First-principles data

reaction Mo(PhMe)* + O* → Mo* + cyclo[C(CH3)(O)CHCHCHCHCH]* on Mo(110) by r2SCAN+rVV10//rev-vdW-DF2 (remark: this method puts whole depositions too far uphill) -> reaction energy E_rxn, non-interacting separate adsorbates 1.86 eV
amorphous InGaZnO4, Zn atom (with a share of the trapped electrons; neighbours O at 1.89 and 2.01 Å; nearest metal Ga at 2.48 Å; 1.63 Å from the defect) at an O vacancy (charge 0; the missing O was bonded to 1 Ga and 2 Zn; nearest metals Zn at 1.6 Å, Ga at 1.7 Å, Zn at 1.8 Å, Zn at 2.7 Å and Zn at 3.3 Å) by LAK ΔSCF on r2SCAN geometries (remark: not checked against measurements; a learned potential made the glass) -> core-electron binding energy shift ΔCEBE of Zn 2p from the Zn mean in the defect-free film 0.62 eV
2H-MoS2:As (P63/mmc, 6.25% S-site substitution, [As] = 2.3×10²¹ cm⁻³), bulk layered crystal, periodic array of neutral dopants, at the undoped r2SCAN+rVV10 lattice, no spin-orbit coupling by HSE06 on r2SCAN+rVV10 geometries (remark: not checked against measurements) -> ΔE_VBM (doped minus undoped, host cores aligned) 0.328 eV, Bloch spectral weight of the VB edge 89 %, VBM weight on As 7.8 %, conduction-band shift ΔE_c relative to the undoped crystal, aligned at the host cores 0.050 eV, retained spectral weight at the conduction band minimum (CBM) 95 %, As share of the CB edge 0.8 %
the gas-phase dissociative electron attachment e⁻ + InMe(NEtMe) → In(NEtMe)⁻ + CH3 by r2SCAN-D4//ωB97X-D3(BJ) (remark: not checked against measurements) -> 0 K thermochemical threshold energy 0.48 eV
Al2O3 layer on the (110) surface of In0.5Ga0.5As, Ga atom (bonded to 3 As at 2.43 to 2.46 Å; 1.1 Å into the In0.5Ga0.5As from the interface) in a stack by HSE06 (remark: one small model of the interface; the alloy is an ordered stand-in) -> Ga IAO charge (ground state) 0.26 e
gas-phase ion-pair formation e⁻ + SiMeCl3 → SiCl3⁻ + CH3⁺ + e⁻ by PBE0-D3(BJ)//ωB97X-D3(BJ) (remark: not checked against measurements) -> 0 K thermochemical threshold energy 11.06 eV
carbon (C) (space group #227), magnesium-carbon pair (Mg_C–C_i), charge -2, atom: C with 3 C at 1.33 to 1.39 Å, bonded to the defect's own C by r2SCAN ΔSCF (remark: such values missed their lab check) -> change in carbon 1s binding energy from its perfect-crystal value -6.37 eV, initial-state contribution to the C 1s core-level shift relative to the perfect crystal -6.08 eV, final-state contribution to the C 1s core-level shift relative to the perfect crystal -0.29 eV
bare Ru(0001), reaction [C2H5O]* + Hf(NEtMe)4 → NEtMe* + [C2H5O]Hf(NEtMe)3 (Hf(NEtMe)4 = tetrakis(ethylmethylamido)hafnium) at a full inhibitor layer of ethanol (bound by EtOH → C2H5O* + ½ H2; 5.7 per nm²), less one molecule per cell,, 1.57 nm² cell, gas at 10 Pa by transition-state theory on rev-vdW-DF2//r2SCAN+rVV10 (remark: not checked against measurements; an unconfirmed saddle; the top may be a constrained point on the way into the layer; with estimated vibrations) -> decadic logarithm of the rate coefficient in s⁻¹ for reaction out of the adsorbed state at 250 °C -6.1
gas-phase reaction TaBr5 + HF → TaFBr4 + HBr by transition-state theory on r2SCAN-D4//PBE0-D3(BJ) (remark: not checked against measurements; the reactants first form a complex; the barrier from the reactants' complex may be much higher) -> log10 of the pseudo-first-order rate constant in s⁻¹ at 100 Pa of co-reactant and 200 °C 4.2, log10 of the pseudo-first-order rate constant in s⁻¹ at 100 Pa of co-reactant and 300 °C 4.0, log10 of the pseudo-first-order rate constant in s⁻¹ at 100 Pa of co-reactant and 400 °C 3.9
process VOF3(g) + e⁻ → VF3(g) + O⁺(g) + 2e⁻ by r2SCAN-D4//ωB97X-D3(BJ) (remark: not checked against measurements) -> 0 K thermochemical threshold energy 19.98 eV
diamond cubic elemental silicon, substitutional sulfur (S_Si) by DD-RSH-CAM -> E_ZPL (electron capture, initial charge +2) 0.69 eV
gas-phase reaction InMe2(StBu) → InMe2(SH) + Me2C=CH2 by transition-state theory on PBE0-D3(BJ) (remark: not checked against measurements) -> common logarithm of the unimolecular rate coefficient in the high-pressure limit (s⁻¹), 200 °C -10.5, common logarithm of the unimolecular rate coefficient in the high-pressure limit (s⁻¹), 300 °C -6.0, common logarithm of the unimolecular rate coefficient in the high-pressure limit (s⁻¹), 400 °C -2.9
amorphous Si3N4 with 4.3 NH2 and 4.3 NH per nm², reaction [C11H19O2]* + HfCp(NMe2)3 → NMe2* + [C11H19O2]Hf(C5H5)(NMe2)2 (HfCp(NMe2)3 = (cyclopentadienyl)tris(dimethylamido)hafnium) at a full inhibitor layer of 2,2,6,6-tetramethyl-3,5-heptanedione (enol) (bound by Hthd + NH2* → C11H19O2* + NH3; 1.7 per nm²), 1.16 nm² cell, gas at 10 Pa by transition-state theory on rev-vdW-DF2//r2SCAN+rVV10 (remark: not checked against measurements; from a constrained structure, not a true saddle; its edge-sharing tetrahedra may be unusually reactive; one patch of a glass that a learned potential made; the final products' energy is unknown; the slab has a lower form; with estimated vibrations) -> log10 of the net rate per site in s⁻¹ at 150 °C, ignoring competing reactions -88.7, log10 of the net rate per site in s⁻¹ at 250 °C, ignoring competing reactions -72.6, log10 of the net rate per site in s⁻¹ at 350 °C, ignoring competing reactions -61.6
Mo(100) substrate with a pseudomorphic Ti coating by r2SCAN+rVV10 (remark: this method missed its lab check on wetting; the slab's magnetism may be an artefact) -> ΔE per atom for adding monolayer 1 from unstrained bulk metal (< 0 for wetting) -1.32 eV, energy change per atom on transferring metal from its unstrained bulk to monolayer 2 -0.01 eV, energy change per atom on transferring metal from its unstrained bulk to monolayer 3 0.10 eV, γ(1 ML/substrate) − γ(bare substrate), with μ_metal = E_bulk -2.14 J m-2, monolayer binding energy per adatom, relative to atoms in vacuum, for the first ML (> 0 if bound) 6.19 eV, ΔE_bury per atom (first ML beneath one substrate layer) 0.97 eV
gaseous GaH2(OEt), name: ethoxodihydridogallium by ωB97M-V//ωB97X-D3(BJ) -> Ga 4p contribution to the orbital occupied by the extra electron at the optimized anion geometry 64 %, Ga 4s contribution to the orbital occupied by the extra electron at the optimized anion geometry 15 %, H 1s contribution to the orbital occupied by the extra electron at the optimized anion geometry 10 %, O 2p contribution to the orbital occupied by the extra electron at the optimized anion geometry 6 %, excess-electron MO fraction outside the free atoms' occupied AO shells (optimized anion) 5 %, r_rms (added-electron orbital, anion at its optimized geometry) 2.1 angstrom
wolfram (W) (space group #223), O bound to a monovacancy, the lowest of the inequivalent W sites, O next to 4 W by RPBE on rescaled r2SCAN geometries (remark: not checked against measurements) -> ZPE-uncorrected E_bind(O_i–vacancy) with attraction taken as positive 1.68 eV, O–vacancy binding energy (relative to interstitial O, positive for attraction, with r2SCAN ZPE correction) 1.72 eV
wz-ZnO with a cation-site Ca concentration of 8.33%, (0001) film at -3% biaxial strain, one quasi-random Zn44Ca4O48 cell by r2SCAN+rVV10 (remark: the same calculation in HSE06 missed its lab check) -> calculated bandgap energy (counting any defect levels) 1.4 eV
Pd3Bi (space group #51), r2SCAN structure, axes c < b < a by HSE06 -> ballistic conductance per unit area across the (111) plane 0.406 ×10¹⁵ S/m²
aqueous cleavage of the Si-Si bond of Si(OSiH3)(SiH3)(OH)-SiH3 (a cluster model of silicon with oxygen) by HF, 3 further explicit waters, etchant at 1 mol/L, associative path by PBE0-D3(BJ)/SMD//B3LYP-D4 (remark: this method missed its lab check) -> free energy of the pre-reaction complex with respect to the isolated reactants at 25 °C 14.7 kJ mol⁻¹, free energy of the adduct intermediate relative to the isolated reactants at 25 °C 52.7 kJ mol⁻¹, Gibbs free energy of TS2 (Si–Si cleavage with 3 H transfers) relative to the separated reactants at 25 °C 77.1 kJ mol⁻¹, product-complex free energy at 25 °C, referenced to the free reactants -93.2 kJ mol⁻¹
amorphous Al2O3 with 7.2 OH per 100 Å² of surface, reaction O-H* + AlMe3 → O-AlMe2* + CH4 (AlMe3 = trimethylaluminium) at a full inhibitor layer of (dimethylamino)trimethylsilane (bound by SiMe3(NMe2) + H* → SiC3H9* + C2H7N; 2.7 per nm²), less one molecule per cell,, 1.11 nm² cell, gas at 10 Pa by transition-state theory on rev-vdW-DF2//r2SCAN+rVV10 (remark: not checked against measurements; one patch of a glass that a learned potential made; the slab has a lower form; with estimated vibrations) -> Arrhenius parameter E_a for the rate constant from the adsorbed state at 250 °C 0.18 eV, decadic logarithm of the rate coefficient in s⁻¹ for reaction out of the adsorbed state at 250 °C 11.4, lg(k_rev/s⁻¹), T = 250 °C -6.8, Arrhenius activation energy for desorption of the gaseous product at 250 °C 0.13 eV, log10 k_des (k_des in s⁻¹) for the gaseous product at 250 °C 11.8, decadic logarithm of the reaction probability per incident molecule at 250 °C 0.0
gas-phase ion-pair dissociation e⁻ + InHBr → InBr⁺ + H⁻ + e⁻ by r2SCAN-D4//ωB97X-D3(BJ) (remark: not checked against measurements) -> 0 K thermochemical threshold energy 9.43 eV
nitrogen incorporated interstitially at the coincidence phase boundary between (110)-oriented tetragonal WSi2 and Si-terminated, (111)-oriented cubic (3C) SiC, one solute atom per 0.71 nm², matched at 4:9 surface cells, rotated by 0.2°, SiC strained by -1.7% and -2.5% by PBEsol (remark: the same calculation in r2SCAN missed its lab check; an idealized interface, with no sites tried inside the SiC; includes a transfer of charge that parted faces wouldn't have) -> Rice-Wang ΔW_sep per solute, solute retained on the cleaved SiC surface (< 0 embrittling) -1.04 eV
gaseous Sn(NH2)4, name: tetraamidotin by PBE0-D3(BJ)//ωB97X-D3(BJ) (remark: not checked against measurements) -> vertical ionization energy 8.69 eV, adiabatic ionization energy (AIE) 8.27 eV, electron affinity (adiabatic) 0.09 eV, vertical detachment energy of the anion 1.39 eV
gas-phase dissociative electron attachment e⁻ + BCl(NEt2) → B(NEt2) + Cl⁻ by r2SCAN-D4//ωB97X-D3(BJ) (remark: not checked against measurements) -> 0 K thermochemical threshold energy 0.57 eV
zinc-blende GaAs (space group F-43m), Si on As's site, charge -1, no free-carrier scattering by r2SCAN + T-matrix and Boltzmann transport (remark: this method missed its lab check on dopants that give free carriers; the defect's scattering is probably a little low) -> lattice thermal conductivity κ_L (300 K, 1e17 defects/cm³) 42.6 W/(m K), phonon thermal conductivity at room temperature and a defect density of 1 × 10¹⁸ cm⁻³ 42.5 W/(m K), phononic thermal conductivity at room temperature with 1 × 10¹⁹ defects per cubic centimetre 41.7 W/(m K), phonon thermal conductivity at room temperature and a defect density of 1 × 10²⁰ cm⁻³ 36.2 W/(m K), k_L (300 K, defect conc. 1e21 cm⁻³) 21.1 W/(m K)
bare Co(0001) surface, reacted RuCp2 (split into C10H9Ru (on Co) and H (on Co)), coverage 1.19 per nm² by r2SCAN on r2SCAN+rVV10 geometries (remark: other products may be lower) -> work function with the adsorbate present 3.29 eV
[MoF4(OH)2]²⁻ anion in water, octahedral, triplet by B3LYP-D4/C-PCM with no outer waters -> d_min(Mo–F) 2.013 angstrom, length of the longest molybdenum–fluorine bond 2.032 angstrom, bond length R(Mo–OH) 1.961 angstrom
Ni2ZnGe (space group #225) by r2SCAN + Boltzmann transport (remark: this method missed its lab check; the mean free path is too short for Boltzmann transport to be reliable) -> phonon-limited electrical resistivity at 295 K 14.2 μΩ·cm, phonon-limited electrical resistivity at 373 K 18.1 μΩ·cm, phonon-limited electrical resistivity at 673 K 32.8 μΩ·cm
methylated a-SiO2 representing SiOCH, with surface densities of 2.8 nm⁻² for Si-CH3 and 1.4 nm⁻² for OH, reaction [C4H12NSi]* + Ru(cymene)(chd) → [C4H12NSi]Ru(cymene)* + chd (Ru(cymene)(chd) = (1,3-cyclohexadiene)(p-cymene)ruthenium) at a full inhibitor layer of bis(dimethylamino)dimethylsilane (bound by SiMe2(NMe2)2 + H* → SiC4H12N* + C2H7N; 0.7 per nm²), 1.45 nm² cell by ωB97M-V//r2SCAN+rVV10 (remark: not checked against measurements; from a constrained structure, not a true saddle; one patch of a glass that a learned potential made; the products lie above the transition state; the slab may have a lower form; the top may be a constrained point on the way into the layer) -> transition-state energy relative to the separated reactants 1.47 eV
interstitial W inside the layer in free-standing monolayer 2H-WSe2 by dielectric-dependent range-separated hybrid r2SCAN (remark: a charge is only barely stable; such values missed their lab check) -> (2+/+) level relative to the valence band maximum 0.02 eV, (2+/+) level's depth below the conduction band minimum 2.56 eV, absolute (+2/+1) transition level (vacuum level = 0) -5.75 eV
O at the coherently matched interface of an h-BN bilayer with Cu(111), one solute atom per 0.66 nm², matched at 1:1 surface cells, rotated by 0°, BN strained by 0.7% and 0.7% by r2SCAN+rVV10 (remark: not checked against measurements; an idealized interface, with no sites tried inside the BN) -> ΔE_seg for the lowest-energy segregation site, bulk Cu interstitial reference (negative = attractive) -2.00 eV
polar orthorhombic (Pca21) ZrO2 with Y on 6.25% of the cation sites and Nb on 6.25% of the cation sites, (001) film at 0% biaxial strain, one quasi-random Zr28Y2Nb2O64 cell, uniform polarization reversal through the tetragonal structure by r2SCAN (remark: not checked against measurements) -> ΔE_sw (switching barrier) 30.9 meV per formula unit, energy difference between the reversed and initial states at fixed dopant positions -3.2 meV per formula unit, c-axis spontaneous polarization, half the polarization change on switching 50.7 μC/cm2